Simulation summary

## MgZnSn4O10 in Amm2, Ga substituting for Sn (site 1 of 2), 1 in 12
DFT-r2SCAN results
remark: doubtful
M_tot per cell: 1 μ_B

## PtSeS in P21/c
DFT-PBE results
remark: doubtful: it relaxed to a cell whose proportions differ from the given one's by over 8%
calculated band gap Eg: 1.16 eV

## PdTe, (11-20)-oriented film, ca. 10 Å thick, outermost palladium exchanged for nickel
DFT-PBEsol results
work function Φ: 4.70 eV

## monoclinic Mn4Co3IrSi4 in Pm
PET-OMat-S (machine-learned potential) results
mean atomic volume: 12.5 Å³ per atom

## tetragonal BaPbTi2O6 in I4mm
DFT-PBEsol results
calculated band gap Eg: 1.93 eV

## cubic Li2PtSb in F-43m, Bi replacing Sb, sublattice concentration 1/8
DFT-PBE results
cell parameter a: 6.382 angstrom
⟨dNN⟩ (dopant site, 8-fold coordination): 2.838 angstrom
relative variation of the volume per atom: 1.262 %

## sellaite (MgF2), (110) face, film 6.5 angstroms in thickness
DFT-PBE results
remark: doubtful: it includes the strain energy of another functional's geometry
γ_surf: 0.52 J/m^2

## orthorhombic Ta2O5 (010) surface in Pmmn, film 6.6 angstroms in thickness
HSE06@PBE results
calculated band gap Eg: 3.74 eV
expt.: bulk Ta2O5 (phase not stated): band gap 4.2 eV (300 K)

## C4Si in R-3m, (10-11) surface, 7.1 Å film
DFT-HSE06 results
calculated band gap Eg: 0.00 eV

## rhombohedral InGaO3 in R-3, neutral missing O atom, 40-atom simulation cell
HSE06@PBE results
calculated max. energy gap near EF: 1.906 eV
calculated gap between the highest occupied and lowest unoccupied levels: 1.906 eV
expt.: undoped InGaO3 (β-Ga2O3 type, C2/m): band gap 3.3 eV (approximate)

## cubic Li2AuGe in F-43m
DFT-r2SCAN results
electronic DOS in a window of about ±0.4 eV centered on the Fermi energy: 0.237 states/eV per atom

## trigonal Zr3Se4Te2 in P3m1, neutral interstitial F, 36-atom simulation cell
DFT-r2SCAN results
electronic DOS in a window of about ±0.4 eV centered on the Fermi energy: 0.155 states/eV per atom

## tetragonal SiGe in I-4m2, neutral missing Si atom (next to 2 Ge and 2 Si), 30-atom simulation cell
DFT-r2SCAN results
average displacement of first-nearest-neighbor atoms away from the defect site: -0.207 angstrom
greatest distance moved by any host atom: 0.345 angstrom

## triclinic Si9Ge3N16 in P1
PET-OMat-S (machine-learned potential) results
bulk modulus K: 202 GPa

## orthorhombic HfZrO4 (100) surface in Pmmn, film 7.2 angstroms in thickness
SevenNet-l3i5 (machine-learned potential) results
γ_surf: 0.89 J/m^2

## Sb2SSeI2 in P21/m
HSE06@PBE results
calculated max. energy gap near EF: 2.008 eV
calculated gap between the highest occupied and lowest unoccupied levels: 2.008 eV